Compound, Space group, Case, Method, Remark, Ideal strength in uniaxial strain (first peak of the true stress) [GPa], Engineering tensile strain at the peak stress [%]
titanium disilicide (TiSi₂), Fddd, "C54 structure, axes b < a < c, in uniaxial strain normal to (010), lateral lattice held", RPBE, not checked against measurements; in r2SCAN an instability sets in before the peak, 26.3, 21
rhodium metal (Rh), Fm3̄m, "in uniaxial strain normal to (110), lateral lattice held", PBEsol, not checked against measurements; in r2SCAN an instability sets in before the peak, 38.9, 45